CuZr [Cm], +3% biaxial strain in (010), no Poisson relaxation by PBE => N(E) within ~0.2 eV of E$_{F}$ 1.100 states/eV per atom, E$_{strain}$ 23.51 meV per atom, average in-plane stress (tensile positive) 6.609 GPa
ordered Ta$_{0.6}$Nb$_{0.4}$C [R-3m], biaxially strained by -0.5% in the (0001) plane by PBE => N(E) within ~0.2 eV of E$_{F}$ 0.341 states/eV per atom, E$_{strain}$ 1.046 meV per atom, average in-plane stress (tensile positive) -3.158 GPa
Ti3Pd3GeSi2 [P-62m], -1.2% biaxial strain in the (0001) plane by r2SCAN => N(E) within ~0.2 eV of E$_{F}$ 0.492 states/eV per atom, E$_{strain}$ 3.723 meV per atom, average in-plane stress (tensile positive) -3.188 GPa
ZrMoN2 [P4/mmm] by PBEsol => N(E) within ~0.2 eV of E$_{F}$ 0.629 states/eV per atom, average electron speed at the Fermi level 5.279 10⁵ m/s, shear modulus (VRH average) 127.0 GPa, VRH-averaged elastic modulus E 334.7 GPa, second-order elastic constant C$_{11}$ 468.1 GPa, second-order elastic constant C$_{12}$ 329.2 GPa